DFT results

Crystal & Symmetry & System & Theory & Remark & Result \\
\hline
oxidation by aqueous HO$_2$⁻ of the Si-Si bond at a (100)-like SiF$_2$-Si edge site of the H-terminated Si10 cage model of silicon & - & 3 more waters included explicitly, 1 mol dm⁻³ etchant, oxidation proceeds stepwise & ωB97M-V/SMD//B3LYP-D4 & this method missed its lab check & ΔE$_{elec}$ of the reactant complex vs. separated reactants -40.4 kJ/mol; ΔE$_{elec}$ of the intermediate (adduct) vs. separated reactants -116.9 kJ/mol; electronic energy of the second transition state relative to the separated reactants (Si-O forms, Si-Si breaks, O-O breaks and H transfer) -86.5 kJ/mol; E$_{elec}$(PC) rel. to isolated reactants -647.0 kJ/mol \\
α-Al$_2$O$_3$ & R$\bar{3}$c & $\mathrm{V_{Al}}$-mediated $\mathrm{Be_{Al}}$ diffusion, path: the lowest for long-range travel within one plane, charge -4 & DFT (r2SCAN) & the pair may not be bound; a rival form or path lies close; not checked against measurements & migration volume (positive if pressure raises the barrier) 5.5 Å3; strain derivative of the migration barrier for biaxial strain in the (001) plane (tensile positive) -66 meV/%; lowest (signed) strain coefficient of the migration energy among orientations, under uniaxial tension along [100] -57 meV/%; upper limit over orientations of the slope of hopping barrier versus tensile strain, uniaxial loading along [100] 35 meV/% \\
monoclinic ordered Hf$_{0.5}$Zr$_{0.5}$O$_2$ & P2$_1$ & tungsten-on-zirconium substitution, ordered alloy & r2SCAN with HSE06 band edges & - & highest stable charge state 2 e \\
one Rh atom on free-standing monolayer h-BN with a six-atom hole (one ring) & - & where it lands & r2SCAN+rVV10 & - & Bader charge of Rh 0.18 e; local magnetic moment on the Rh atom from Hirshfeld partitioning 1.03 μ_B; net spin moment 1 μ_B; shortest Rh–B interatomic distance 1.95 Å \\
bare copper(111) & - & reaction [C5H7O2]* + HfCp(NMe2)3 → NMe2* + [C5H7O2]Hf(C5H5)(NMe2)2* (HfCp(NMe2)3 = (cyclopentadienyl)tris(dimethylamido)hafnium) at a full inhibitor layer of acetylacetone (enol) (bound by Hacac → C5H7O2* + ½ H2; 2.7 per nm²), 1.48 nm² supercell, gas pressure 10 Pa & transition-state theory on rev-vdW-DF2//r2SCAN+rVV10 & not checked against measurements; an unconfirmed saddle; with estimated vibrations & log10 of the surface reaction rate constant relative to the adsorbed state, k in s⁻¹, T = 250 °C -1.9 \\
W & Im-3m & interstitial H, most stable site, H next to 4 W & DFT (r2SCAN) & rough, from a coarse k-mesh & relaxation volume 2.7 Å3 \\
α-quartz SiO2 & P3221 & F on O's site next to a vacancy of Si, charge -1, atom: F with 1 Si at 1.58 Å, part of the defect & DFT (r2SCAN) & - & ground-state partial charge on fluorine from Bader analysis -0.84 e \\
layer-doped Pca21 ZrO$_2$ (Y cation fraction 6.25%, adjacent cation planes parallel to the ab plane filled in succession, charge compensated by vacancies on 1.56% of the O sublattice) & - & fully relaxed (zero stress), Zr$_{30}$Y$_2$O$_{63}$ supercell, single ferroelectric domain, Voigt axes 1 ∥ long lattice vector and 3 ∥ P counted from fluorite & hybrid DFT (HSE06) & not checked against measurements & d$_{33}$ 0.3 pm/V; d$_{31}$ -1.5 pm/V; d$_{32}$ -3.6 pm/V; d$_{15}$ -2.1 pm/V; d$_{24}$ 12.0 pm/V; d33,f (clamped film, along c) -1.21 pm/V \\
4H-SiC & P6$_3$mc & cadmium-on-silicon substitution, at the h site of Si, total magnetic moment 2 μ_B for q = 0 and 1 μ_B for q = -1 & HISS & - & ΔQ (0/-1) 1.00 amu^½ Å; maximum displacement of any atom between the q = 0 and q = -1 geometries 0.06 Å \\
aqueous Ge(SiH$_3$)(OH)$_2$-SiH$_3$ + HCl reaction (Ge–Si cleavage, SiGe cluster model) & - & direct mechanism with no adduct intermediate, 3 additional explicit waters, preformed etchant complex at 1 mol/L & ωB97M-V/C-PCM//B3LYP-D4 & this method missed its lab check & ΔG of the reactant complex vs. separated reactants (25 °C) 1.7 kJ/mol; ΔG(TS1) vs. separated reactants (Ge-Cl forms, Ge-Si breaks, 25 °C) 147.6 kJ/mol; ΔG of the intermediate vs. separated reactants (bond broken, new group bound to the center, 25 °C) 149.3 kJ/mol; ΔG of the product complex vs. separated reactants (25 °C) -34.2 kJ/mol \\
wurtzite-structure AlN with 33.3% of its cation sites occupied by Ga & - & 0 GPa, Al$_{32}$Ga$_{16}$N$_{48}$ quasirandom supercell, single configuration & DFT (r2SCAN) & the same calculation in r2SCAN+rVV10 missed its lab check & thickness-extensional coupling factor squared, k_t² 3.8 % \\
gaseous SiBr4⁺ & - & doublet, cation of: silicon tetrabromide & ωB97X-D3(BJ) & - & zero-point energy 0.144 eV; lowest harmonic vibrational frequency 74 cm^-1; highest ν$_{harm}$ 595 cm^-1 \\
wurtzite BeO & P63mc & vacancy of O, in its lowest form at each charge & hybrid DFT (HSE06) & not checked against measurements & CTL (+1/0) referenced to the valence band edge, cell volume changed hydrostatically by -1.5% 3.960 eV; CTL (+1/0) referenced to the valence band edge, cell volume changed hydrostatically by +1.5% 4.114 eV; CTL (+1/0) referenced to the valence band edge, -2% in-plane biaxial strain on (001) 3.857 eV; CTL (+1/0) referenced to the valence band edge, +2% in-plane biaxial strain on (001) 4.109 eV; ε(+1/0) − E$_{VBM}$ under [100] uniaxial stress at -1% strain 4.010 eV; ε(+1/0) − E$_{VBM}$ under [100] uniaxial stress at +1% strain 4.050 eV \\
amorphous In-Ga oxide (In:Ga = 1:2) & - & O atom (bonded to 3 Ga; 3.86 Å from the defect) (the higher in coupling of 2 such) at interstitial H (charge -1; as H on metal; nearest metals Ga at 1.5 Å, In at 3.0 Å, In at 3.0 Å, Ga at 3.1 Å and Ga at 3.2 Å) & DFT (r2SCAN) & such values missed their lab check; a learned potential made the glass; usually not the lowest form at this charge & ¹⁷O quadrupole coupling C_Q (eQV_zz/h) 4.07 MHz; asymmetry parameter η of the electric field gradient tensor 0.76 \\
cubic NiAl & Pm$\bar{3}$m & titanium-on-nickel substitution, chemical-potential range limited by precipitation of the pure elements or by vacancies forming spontaneously, without other compounds as competing phases & PBEsol on r2SCAN geometries & not checked against measurements & defect formation energy of dissolved Ti, Ni-rich chemical potentials, bulk Ti reference 1.94 eV; defect formation energy of dissolved Ti, Al-rich chemical potentials, bulk Ti reference 0.83 eV \\
gaseous GaCl2(OH) & - & name: dichloro(hydroxo)gallium & ωB97M-V//ωB97X-D3(BJ) & - & cation relaxation energy (E$_{relaxed}$ − E$_{neutral}$ geometry) -0.78 eV; energy of the relaxed anion relative to the anion at the neutral geometry -1.30 eV \\
the gas-phase dissociative electron attachment e⁻ + Ir(MeCp) → Ir⁻ + MeCp & - & - & B2GP-PLYP-D3(BJ)//ωB97X-D3(BJ) & not checked against measurements & thermodynamic threshold (T = 0 K) 1.54 eV \\
1.0×10²¹ cm⁻³ Sb-doped SiC (polytype 4H, P63mc, C-site dopant fraction 2.08%) & - & periodic array of neutral dopants, site beside 4 Si (hexagonal), at the undoped r2SCAN lattice, site symmetry 3m & DFT (r2SCAN) & not checked against measurements; another form is close in energy, and other methods may prefer it & shift of the Fermi level relative to the conduction band edge due to spin-orbit coupling (rigid-band undoped host, same electron count) 0.000 eV \\
the gas-phase addition MoOCl4 + BCl3 → Mo(BCl2O)Cl5 & - & - & PW6B95-D3(BJ)//ωB97X-D3(BJ) & not checked against measurements & 298 K reaction enthalpy 18.5 kJ/mol \\
Si(111), with one OH on each top Si atom & - & Cl atom (in Cl3Hf; bonded to Hf; one of 3 alike) of the adsorbed product of the step O-H* + HfCl4 → O-HfCl3* + HCl, coverage 0.87 per nm² & r2SCAN ΔSCF on r2SCAN+rVV10 geometries & its lab check passed, but had no case like this; an idealized termination; the product may have lower forms & Cl 2p3/2 core-electron binding energy (CEBE) from the adsorbate-free substrate's vacuum level on a scale anchored to one measured line 202.98 eV \\
amorphous SiCN:H with a hydrogen content of 39 at.% (simulation cell Si$_{36}$N$_{22}$C$_{28}$H$_{54}$) & - & reaction Si-CH3 + H2S → Si-SH + CH4 of one molecule with one Si-CH3 bond, scission of a representative 1.86 Å bond, with 2 N and 2 C around the attacked silicon and 3 H and 1 Si around the leaving carbon, whose other bonds lie 110°, 111° and 112° from it & PBE0-D3(BJ) on r2SCAN+rVV10 geometries & the glass is a bond-switching model & calculated electronic gap of the cell at k = 0 before the gas molecule enters 5.39 eV; calculated E$_g$(Γ) of the cell in the reactant complex 5.41 eV; calculated E$_g$ (Γ point, TS) 5.24 eV; calculated zone-center band gap of the reacted supercell 5.48 eV \\
initially bare rutile TiO2(110), after adsorbing 3.5 HF per nm² & - & reaction HF(g) → HF(surface, split or whole), 1.15 nm² cell & HSE06//r2SCAN+rVV10 & not checked against measurements; a rebuilt layer, which a real surface needn't reach; sensitive to the slab's thickness & coverage-averaged reaction energy, 0 → this coverage -1.33 eV; mean ΔE$_{rxn}$ from 2.6 nm⁻² up to this coverage -1.22 eV \\
TiN (100), bare & - & bis(cyclopentadienyl)ruthenium adsorbed on a full inhibitor layer of 3-hexyne (bound by hexyne → C6H9* + ½ H2; 2.8 per nm²), 1.78 nm² supercell, gas pressure 10 Pa & transition-state theory on r2SCAN+rVV10 & not checked against measurements; its electronic state is in doubt; with estimated vibrations & base-10 logarithm of the equilibrium fractional coverage of the intact adsorbate at 250 °C, without reactions -6.8 \\
bixbyite In$_2$O$_3$ & Ia$\bar{3}$ & nitrogen-on-oxygen substitution, charge +3, spin 1, about C1 symmetry, nucleus: O with 1 N at 1.26 Å and 1 In at 2.37 Å, 1.26 Å from the atom with the most spin & r2SCAN on HSE06 geometries & - & electric quadrupole interaction constant eQV_zz/h of O-17 -7.47 MHz; site spin magnetisation (Voronoi-cell integration) 0.572 electrons \\